{"compound": "rhombohedral BN", "system": "gap: G0W0, wavelength: 193, period: 100, width: 30, height: 150", "method": "r2SCAN with the gap of G0W0 from r2SCAN, with independent particles", "thin-film refractive index (n) at λ = 193 nm": 2.52, "Im(ñ) of the film at 193 nm": 0.00}
{"compound": "MgP2", "space_group": "Pna21", "method": "DFT (r2SCAN)", "compression modulus [GPa]": 59}